Calculated properties

At the ωB97M-V//ωB97X-D3(BJ) level, the gas-phase fragmentation reaction [SiH$_{2}$(SH)]⁺ → [SH]⁺ + SiH$_{2}$ (remark: not checked against measurements) shows a dissociation energy D_0 of 5.94 eV.
At the ωB97M-V//ωB97X-D3(BJ) level, the gas-phase dissociation ZrCl(NH2)⁻ → ZrCl + NH2⁻ (remark: not checked against measurements; a ground state's spin is unsure) shows a dissociation energy D_0 of 4.82 eV.
According to ωB97M-V//ωB97X-D3(BJ), the gas-phase dissociation CuF(vtms)⁻ → Cu(vtms) + F⁻ (vtms: vinyltrimethylsilane) (remark: not checked against measurements) has a dissociation energy D_0 of 2.96 eV.
According to ωB97M-V//ωB97X-D3(BJ), the reaction GeHF$_{2}$⁺(g) → GeF$_{2}$(g) + H⁺(g) (remark: not checked against measurements) has a dissociation energy D_0 of 5.42 eV.